{"compound": "V2C (110) (Pbcn)/Al2O3 (01-12) (R-3c)", "method": "r2SCAN+rVV10 with HSE06 band edges", "remark": "this method failed a lab check: a barrier's change between two metals on one substrate", "Schottky barrier Φn [eV]": 3.46, "Schottky barrier Φp [eV]": 4.74}
{"compound": "TaNi2 (110) (I4/mmm)/AlP (110) (F-43m)", "method": "r2SCAN+rVV10 with HSE06 band edges", "remark": "this method failed a lab check: a barrier's change between two metals on one substrate", "Schottky barrier Φn [eV]": 0.69, "Schottky barrier Φp [eV]": 1.57}
{"compound": "F as an interstitial at the interface of SiO2 on Si(001), rough model", "system": "0.84×10¹⁴ per cm²", "method": "r²SCAN", "remark": "another sort of site lies lower; an idealized interface; this method failed its lab check", "ΔE_seg (bulk Si → interface) [eV]": -1.52, "upward shift of the SiO2 band edges relative to silicon caused by the dopant [eV]": -0.13}
{"compound": "interface between W and ZnS (110)", "method": "r2SCAN with HSE06 band edges", "remark": "this method failed a lab check: a barrier's change between two contacts on one III–V crystal; this method failed a lab check: a barrier's change between two nitrides or other such compounds on Si or Ge", "Schottky barrier Φn [eV]": 1.46, "Schottky barrier Φp [eV]": 1.90}